Computed values

compound  symmetry  functional  remark  bulk-to-shear modulus ratio  longitudinal speed of sound [km/s]  shear wave velocity [km/s]  mean sound speed [km/s]  characteristic Debye temperature Θ [K]  minimum lattice thermal conductivity [W/m·K]
Cu7Ag2  I4/mmm  DFT (r2SCAN)  metallic, and in good metals electrons carry most of the heat  5.08  4.32  1.71  1.94  246  0.79
Co3Nb(PO4)4  Pm  r²SCAN+U  -  1.25  5.35  3.33  3.67  479  1.3
C5H11KO8S  P2_1  r²SCAN+rVV10  -  2.21  4.56  2.42  2.71  395  1.3
HfRu3Ga2  P-3m1  DFT (r2SCAN)  metallic, and in good metals electrons carry most of the heat  2.16  5.49  2.94  3.28  400  1.1
Sr3Mg2Zn4  C2/m  DFT (r2SCAN)  metallic, and in good metals electrons carry most of the heat  3.13  3.33  1.57  1.77  175  0.40
CaNi5  P6/mmm  DFT (r2SCAN)  metallic, and in good metals electrons carry most of the heat  1.95  5.83  3.22  3.59  450  1.2
ZrZnAl  P-6m2  DFT (r2SCAN)  metallic, and in good metals electrons carry most of the heat  1.33  6.33  3.88  4.28  492  1.2
CaMgAgIn  F-43m  DFT (r2SCAN)  metallic, and in good metals electrons carry most of the heat  2.90  3.68  1.79  2.01  210  0.50
Ba2Pd4AgGa3  P-4m2  DFT (r2SCAN)  metallic, and in good metals electrons carry most of the heat  4.42  3.57  1.49  1.69  180  0.47
ordered SrZn2Ge0.5Si1.5  P-4m2  DFT (r2SCAN)  metallic, and in good metals electrons carry most of the heat  1.84  4.88  2.74  3.05  338  0.80
La2NiIr4As3  P-4m2  DFT (r2SCAN)  metallic, and in good metals electrons carry most of the heat  2.40  4.69  2.43  2.72  308  0.77
Sc4Pt5Al  P4/mmm  DFT (r2SCAN)  metallic, and in good metals electrons carry most of the heat  3.16  4.43  2.09  2.35  272  0.72